First-principles data

| crystal | system | theory | remark | half the slab's total excess 2D stress along the 5.04 Å lattice vector (tensile positive) [N/m] | half the slab's total excess 2D stress perpendicular to the 5.04 Å lattice vector (tensile positive) [N/m] | magnitude of the shear component of the excess stress per face along the 5.04 Å axis [N/m] |
|---|---|---|---|---|---|---|
| unsupported 6-cation-layer (001) slab cleaved from ferroelectric o-Hf0.5Zr0.5O2 (Pca21) | polar axis ∥ c, alternating Hf/Zr planes, 1 × (O → 2 Cl) per face per 26 Å², +/− faces from as-cut P | r2SCAN+rVV10 | not checked against measurements; the film left that phase as it relaxed, and what it became depends on the search | -9.67 | -5.87 | 0.82 |
| a free-standing (001) film of 6 cation layers cut from tetragonal (P42/nmc) HfO2 | indexed on a 3.6 × 3.6 × 5.2 Å cell, with 1 HCl taken up on each face per 25 Å² cell | r2SCAN+rVV10 | not checked against measurements; the film left that phase as it relaxed, and what it became depends on the search | -4.87 | -8.84 | 1.77 |